DFT results

Task: estimate the HSE06 (partly with r2SCAN force constants) + T-matrix result for substitutional erbium on the silicon site in β-Si3N4 (q = -1) (remark: not checked against measurements; the defect's scattering is probably a little low; a weak resonance can come from the cell's size; this method makes the pure crystal's conductivity far too high).
Answer: resonant phonon-scattering frequency 2.3 THz

Q: What does PBEsol (partly with r2SCAN force constants) + T-matrix give for S on C's site in 4H-SiC [P63mc] (4H polytype, hexagonal (h) C site, charge +2) (remark: not checked against measurements; the defect's scattering is probably a little low; a weak resonance can come from the cell's size)?
A: The resonant phonon-scattering frequency is 6.8 THz.

Q: What does HSE06 (partly with r2SCAN force constants) + T-matrix give for a substitutional nitrogen atom in Si (defect charge -1, N relaxes away from the ideal site) (remark: not checked against measurements; from a small supercell, whose images affect the defect strongly)?
A: The resonant phonon-scattering frequency is 2.8 THz.

Q: What does r2SCAN + T-matrix give for Er on Si's site in zinc-blende GeSi [F-43m] (ordered model, charge +1, Er relaxed off the site) (remark: not checked against measurements; rough, as its electronic state depends on the k-points; the real, disordered material conducts heat much less well; sensitive to a small gap between the defect's levels)?
A: The resonant phonon-scattering frequency is 1.2 THz.

Q: What does r2SCAN + T-matrix give for a substitutional bismuth atom in cubic C [Fd-3m] (q = +1) (remark: not checked against measurements)?
A: The resonant phonon-scattering frequency is 5.0 THz.

Q: What does r2SCAN + T-matrix give for Cd on Ga's site in zinc-blende GaAs [F-43m] (charge -1) (remark: not checked against measurements; the defect's scattering is probably a little low; a weak resonance can come from the cell's size)?
A: The resonant phonon-scattering frequency is 1.7 THz.

Task: estimate the PBEsol (partly with r2SCAN force constants) + T-matrix result for substitutional gold on the indium site in indium phosphide (InP) (q = -2) (remark: not checked against measurements; the defect's scattering is probably a little low; a weak resonance can come from the cell's size).
Answer: resonant phonon-scattering frequency 1.2 THz

Task: estimate the r2SCAN + T-matrix result for substitutional yttrium on the indium site in rhombohedral zinc indium gallium oxide (ZnInGaO4) [R3m] (ordered approximant, zero net defect charge) (remark: not checked against measurements; the real, disordered material conducts heat much less well).
Answer: resonant phonon-scattering frequency 2.5 THz

Q: What does PBEsol (partly with r2SCAN force constants) + T-matrix give for interstitial boron in Ge (q = +1) (remark: not checked against measurements; from a small supercell, whose images affect the defect strongly; the host's gap nearly or wholly closes in this functional; the force constants are rough)?
A: The resonant phonon-scattering frequency is 3.5 THz.

Q: What does PBEsol (partly with r2SCAN force constants) + T-matrix give for substitutional arsenic on the oxygen site in alpha-Al2O3 (charge state +5, As relaxed off-center, resembling an interstitial–vacancy pair) (remark: not checked against measurements; the defect's scattering is probably a little low; a weak resonance can come from the cell's size; rough, as an atom is too loosely held to be harmonic)?
A: The resonant phonon-scattering frequency is 1.6 THz.

Q: What does HSE06 (partly with r2SCAN force constants) + T-matrix give for Sn on As's site in zinc-blende InAs [F-43m] (charge -1) (remark: not checked against measurements; the defect's scattering is probably a little low; a weak resonance can come from the cell's size)?
A: The resonant phonon-scattering frequency is 1.4 THz.

Task: estimate the r2SCAN + T-matrix result for substitutional hafnium on the boron site in cubic BAs [F-43m] (defect charge +1, Hf relaxes away from the ideal site) (remark: not checked against measurements).
Answer: resonant phonon-scattering frequency 2.2 THz

Q: What does HSE06 (partly with r2SCAN force constants) + T-matrix give for In on Ga's site in zinc-blende GaP [F-43m] (neutral) (remark: not checked against measurements)?
A: The resonant phonon-scattering frequency is 2.3 THz.

Q: What does r2SCAN + T-matrix give for substitutional germanium on the boron site in c-BN (q = +1) (remark: not checked against measurements; the defect's scattering is probably a little low; a weak resonance can come from the cell's size)?
A: The resonant phonon-scattering frequency is 7.7 THz.

Task: estimate the PBEsol (partly with r2SCAN force constants) + T-matrix result for Ti on Mg's site in MgO [Fm-3m] (charge +2) (remark: not checked against measurements; the defect's scattering is probably a little low; a weak resonance can come from the cell's size).
Answer: resonant phonon-scattering frequency 5.9 THz

Q: What does HSE06 (partly with r2SCAN force constants) + T-matrix give for interstitial Ni in wurtzite AlN [P63mc] (neutral) (remark: not checked against measurements)?
A: The resonant phonon-scattering frequency is 4.5 THz.